At the r²SCAN level, Al at the Σ3 (111)[1-10] symmetric tilt grain boundary in bcc W (substituting for W 2.9 Å from the boundary plane, one solute atom per 0.70 nm²) (remark: this method missed its lab check) shows an E_seg relative to a substitutional site in bulk W (negative if bound) of 0.10 eV.